wurtzite AlN (P63mc), Mn on Al's site, charge -1, spin 5/2, about C3v symmetry, nucleus: Al with 4 N at 1.84 to 1.91 Å, 3.08 Å from the atom with the most spin, mean of 3 alike / HSE / e²qQ/h of ²⁷Al -4.34 MHz / EFG asymmetry parameter η 0.54 / atomic spin population (Voronoi partitioning) 0.008 electrons / s-projected spin magnetization within the atom's PAW sphere 0.001 electrons / spin-up minus spin-down p occupation in the atom's PAW sphere 0.002 electrons / d-orbital spin population in the atom's PAW sphere 0.002 electrons
sapphire (Al2O3), Cl-C pair (Cl_O–C_O), charge 0, spin 1/2, about C1 symmetry, nucleus: Al with 5 O at 1.86 to 2.08 Å and 1 C at 1.90 Å, 1.9 Å from the atom with the most spin / PBEsol on HSE06 geometries / e²qQ/h of ²⁷Al -14.7 MHz / atomic spin population (Voronoi partitioning) 0.018 electrons